Relaxed structures from a DFT study of the gas-phase ligand exchange Zr(N(CH3)2)4 + Zn(C2H5)2 → Zr(N(CH3)2)3(C2H5) + Zn(N(CH3)2)(C2H5)

They can include metastable forms and fragments. Learned potentials proposed many of the starting structures.

A free molecule (8 C, 23 H, 3 N and 1 Zr atoms, singlet), relaxed in ωB97X-D3(BJ):
35
pbc="F F F"
Zr 0.126 0.081 0.027
C -0.763 1.152 -1.758
H -0.99 2.186 -1.428
H 0.009 1.263 -2.545
C -2.025 0.507 -2.349
H -2.812 0.38 -1.583
H -2.475 1.095 -3.17
H -1.814 -0.495 -2.759
C -2.114 -0.722 2.206
H -3.191 -0.552 2.009
H -1.965 -0.65 3.302
H -1.874 -1.754 1.907
N -1.281 0.215 1.489
C -1.535 1.601 1.836
H -2.576 1.906 1.609
H -0.874 2.275 1.256
H -1.345 1.809 2.907
C 2.773 1.03 -0.626
H 2.371 0.402 -1.445
H 2.987 2.023 -1.066
H 3.737 0.578 -0.317
N 1.824 1.108 0.469
C 2.272 1.927 1.57
H 3.209 1.54 2.018
H 2.466 2.972 1.255
H 1.509 1.95 2.364
C -0.723 -2.573 -0.809
H -1.609 -1.931 -0.641
H -0.833 -3.456 -0.149
H -0.78 -2.924 -1.858
N 0.499 -1.837 -0.541
C 1.697 -2.615 -0.753
H 1.78 -2.97 -1.799
H 1.728 -3.509 -0.099
H 2.591 -2.011 -0.529

The reactants' complex (12 C, 34 H, 4 N, 1 Zn and 1 Zr atoms, singlet), relaxed in ωB97X-D3(BJ):
52
pbc="F F F"
Zr 0.146 -0.894 -0.354
C 1.014 0.038 2.472
H 0.127 -0.58 2.681
H 1.895 -0.461 2.92
H 0.876 1.004 2.992
N 1.182 0.221 1.039
C 2.362 1.01 0.72
H 3.28 0.545 1.128
H 2.29 2.033 1.129
H 2.486 1.098 -0.37
C -1.927 0.482 -2.219
H -2.394 1.482 -2.291
H -1.953 0.027 -3.228
H -2.565 -0.124 -1.557
N -0.567 0.551 -1.703
C 0.326 1.242 -2.624
H 1.347 1.273 -2.22
H 0.366 0.733 -3.606
H 0.004 2.286 -2.79
C 1.199 -2.395 -2.558
H 1.652 -1.997 -3.488
H 0.104 -2.254 -2.655
H 1.375 -3.488 -2.531
N 1.7 -1.725 -1.373
C 3.116 -1.898 -1.169
H 3.431 -1.408 -0.236
H 3.712 -1.465 -1.998
H 3.393 -2.97 -1.095
C -0.164 -3.603 0.847
H 0.907 -3.335 0.889
H -0.488 -3.827 1.883
H -0.241 -4.541 0.262
N -0.938 -2.524 0.262
C -2.352 -2.818 0.2
H -2.906 -1.986 -0.263
H -2.787 -2.976 1.207
H -2.557 -3.729 -0.397
Zn -0.738 1.744 0.262
C 0.022 3.557 0.037
H -0.638 4.144 -0.631
H 0.985 3.491 -0.502
C 0.218 4.324 1.354
H -0.735 4.456 1.893
H 0.892 3.787 2.045
H 0.65 5.333 1.212
C -2.119 0.592 1.187
H -1.894 -0.477 1.36
H -3.037 0.584 0.572
C -2.45 1.225 2.552
H -1.574 1.245 3.221
H -3.254 0.692 3.092
H -2.778 2.273 2.441
